DFT results

At the revPBE level, Ba2ZrTiO6 (Fm-3m) (started as R3m) (remark: doubtful: it includes the strain energy of another functional's geometry) shows an E_f of -2.99 eV atom⁻¹.
According to DFT-PBE, TaVCSi (R3m) has an E_f of -0.40 eV atom⁻¹.
According to WC, HgZnTe2 (P3m1) has an E_f of -0.25 eV atom⁻¹.
At the DFT-PBE level, a sheet of TiZrBi2Br2 shows an E_f of -0.58 eV atom⁻¹.